DFT results

* an α-In2Se3-type monolayer of GaInSSe2 (Se-Ga-S-In-Se from the bottom), the polar form is the one with its fourfold metal below, uniform polarization reversal at fixed lattice, at the transition state: r2SCAN+rVV10 (remark: not checked against measurements) max. In-Se distance (In CN = 4) 2.61 Å